Simulation summary

HSE12 predicts that Al$_2$Ga$_3$InP$_6$ [Pmm2] has a calculated direct band gap of 2.337 eV.
r2SCAN predicts that AlInSe$_3$ [Cc] has a crystal density of 4.565 g/cm³, a mean NN distance of 2.408 Å, an a of 6.991 Å, a unit-cell parameter b of 12.07 Å, a c of 7.011 Å and a conventional-cell β of 111.3 °.